Computed values

[r2SCAN+rVV10] polar orthorhombic (Pca21) HfO2 with Al on 12.5% of the cation sites and Mo on 6.25% of the cation sites, stress-free, one quasi-random Hf26Al4Mo2O64 cell, single domain, axis 1 the long one and 3 along the polarization as counted from fluorite (remark: not checked against measurements): elastic stiffness C44 = 76 GPa, elastic stiffness C55 = 50 GPa, elastic stiffness C66 = 94 GPa
[HSE06 hybrid DFT] polar orthorhombic (Pca21) Hf₀.₅Zr₀.₅O₂ with C on 1.56% of the anion sites and compensating vacancies on 1.56% of the O sites, cell and ions relaxed to zero stress, single Hf₁₆Zr₁₆CO₆₂ SQS cell, single-domain state, 1 along the long axis, 3 along P measured from the fluorite phase (remark: not checked against measurements): elastic stiffness C44 = 86 GPa, elastic stiffness C55 = 76 GPa, elastic stiffness C66 = 112 GPa
[HSE06 hybrid DFT] polar o-Hf₀.₅Zr₀.₅O₂ co-doped on the cation sublattice with Mg (6.25%) and Ta (12.5%), cell and ions relaxed to zero stress, single Hf₁₃Zr₁₃Ta₄Mg₂O₆₄ SQS cell, single-domain state, 1 along the long axis, 3 along P measured from the fluorite phase (remark: not checked against measurements): elastic stiffness C44 = 88 GPa, elastic stiffness C55 = 76 GPa, elastic stiffness C66 = 118 GPa
[DFT-LDA] Al-doped polar orthorhombic Hf₀.₂₅Zr₀.₇₅O₂ (Pca2₁) with Al on 6.25% of cation sites and charge-compensating vacancies on 1.56% of O sites, cell and ions relaxed to zero stress, single Zr₂₃Hf₇Al₂O₆₃ SQS cell, single-domain state, 1 along the long axis, 3 along P measured from the fluorite phase (remark: not checked against measurements): elastic stiffness C44 = 68 GPa, elastic stiffness C55 = 53 GPa, elastic stiffness C66 = 104 GPa
[HSE06 hybrid DFT] Se-for-anion substituted Pca21 HfO₂, 3.12% of the anion sites, stress-free Hf₃₂O₆₂Se₂ cell, monodomain, 1 = long axis, 3 = polarization direction with fluorite as the nonpolar reference (remark: not checked against measurements): elastic stiffness C44 = 69 GPa, elastic stiffness C55 = 86 GPa, elastic stiffness C66 = 128 GPa
[DFT-LDA] lanthanum- and yttrium-doped Pca2_1 Hf₀.₅Zr₀.₅O₂ with the two dopants on 6.25% and 6.25% of the cation sites respectively and 3.12% of the O sites vacant for charge compensation, cell and ions relaxed to zero stress, single Hf₁₄Zr₁₄La₂Y₂O₆₂ SQS cell, single-domain state, 1 along the long axis, 3 along P measured from the fluorite phase (remark: not checked against measurements): elastic stiffness C44 = 72 GPa, elastic stiffness C55 = 70 GPa, elastic stiffness C66 = 97 GPa
[DFT (PBEsol)] yttrium- and germanium-doped Pca2_1 HfO₂ with the two dopants on 12.5% and 6.25% of the cation sites respectively and 3.12% of the O sites vacant for charge compensation, cell and ions relaxed to zero stress, single Hf₂₆Y₄Ge₂O₆₂ SQS cell, single-domain state, 1 along the long axis, 3 along P measured from the fluorite phase (remark: not checked against measurements): elastic stiffness C44 = 55 GPa, elastic stiffness C55 = 63 GPa, elastic stiffness C66 = 93 GPa
[r2SCAN meta-GGA] K-doped polar orthorhombic HfO₂ (Pca2₁) with K on 6.25% of cation sites and charge-compensating vacancies on 4.69% of O sites, cell and ions relaxed to zero stress, single Hf₃₀K₂O₆₁ SQS cell, single-domain state, 1 along the long axis, 3 along P measured from the fluorite phase (remark: not checked against measurements; the polar phase is strongly distorted): elastic stiffness C44 = 74 GPa, elastic stiffness C55 = 71 GPa, elastic stiffness C66 = 84 GPa
[DFT-LDA] polar o-Hf₀.₅Zr₀.₅O₂ co-doped on the cation sublattice with Si (3.12%) and Ce (3.12%), cell and ions relaxed to zero stress, single Hf₁₅Zr₁₅SiCeO₆₄ SQS cell, single-domain state, 1 along the long axis, 3 along P measured from the fluorite phase (remark: not checked against measurements): elastic stiffness C44 = 88 GPa, elastic stiffness C55 = 92 GPa, elastic stiffness C66 = 127 GPa
[DFT (PBEsol)] polar orthorhombic (Pca21) ZrO2 with La on 12.5% of the cation sites and W on 6.25% of the cation sites, stress-free, one quasi-random Zr26La4W2O64 cell, single domain, axis 1 the long one and 3 along the polarization as counted from fluorite (remark: not checked against measurements): elastic stiffness C44 = 65 GPa, elastic stiffness C55 = 57 GPa, elastic stiffness C66 = 84 GPa
[DFT-LDA] Se-for-anion substituted Pca21 Hf₀.₅Zr₀.₅O₂, 6.25% of the anion sites, cell and ions relaxed to zero stress, single Hf₁₆Zr₁₆O₆₀Se₄ SQS cell, single-domain state, 1 along the long axis, 3 along P measured from the fluorite phase (remark: not checked against measurements): elastic stiffness C44 = 50 GPa, elastic stiffness C55 = 86 GPa, elastic stiffness C66 = 108 GPa
[r2SCAN meta-GGA] polar orthorhombic (Pca21) ZrO2 with Sr on 6.25% of the cation sites and W on 6.25% of the cation sites, stress-free, one quasi-random Zr28Sr2W2O64 cell, single domain, axis 1 the long one and 3 along the polarization as counted from fluorite (remark: not checked against measurements): elastic stiffness C44 = 74 GPa, elastic stiffness C55 = 56 GPa, elastic stiffness C66 = 100 GPa
[r2SCAN+rVV10] polar o-ZrO₂ co-doped on the cation sublattice with Ba (6.25%) and Nb (12.5%), cell and ions relaxed to zero stress, single Zr₂₆Nb₄Ba₂O₆₄ SQS cell, single-domain state, 1 along the long axis, 3 along P measured from the fluorite phase (remark: not checked against measurements): elastic stiffness C44 = 80 GPa, elastic stiffness C55 = 75 GPa, elastic stiffness C66 = 101 GPa